Compound  Symmetry  System  Theory  Result
Sc-Au-Ga compound Sc2AuGa3  P3m1, no. 156  (11-20) slab, t_film = 8.6 Å  DFT (PBEsol)  density of states within about 0.2 eV of the Fermi level 0.721 states/eV per atom
chromium arsenide Cr2As  P4/nmm, no. 129  (001) slab, t_film = 6.2 Å  DFT-LDA  density of states within about 0.2 eV of the Fermi level 0.908 states/eV per atom; spin polarisation near the Fermi level 55.49 %; largest spin moment on one atom 1.413 μB
Ni-Zn-Al compound Ni4ZnAl3  P4/mmm, no. 123  (110) slab, t_film = 8.1 Å  HSE12  density of states within about 0.2 eV of the Fermi level 0.347 states/eV per atom
C2 S1 Si1 Ti4(11-20) surface  P-6m2, no. 187  t_film = 4.6 Å  HSEsol  density of states within about 0.2 eV of the Fermi level 0.233 states/eV per atom